Simulation summary

Compound; System; Functional; Result
gaseous PhCOOH⁺; doublet, cation of: benzoic acid; ωB97X-D3(BJ); "minimum C-O bond length 1.201 Å; greatest internuclear distance among the carbon–oxygen bonds 1.333 Å; d(O-H) 0.974 Å; shortest C–C bond length 1.372 Å; maximum C-C bond length 1.511 Å; d(C-H) 1.093 Å"
gaseous CO(OH)2; name: carbonic acid; ωB97X-D3(BJ); "minimum C-O bond length 1.202 Å; greatest internuclear distance among the carbon–oxygen bonds 1.336 Å; d(O-H) 0.966 Å"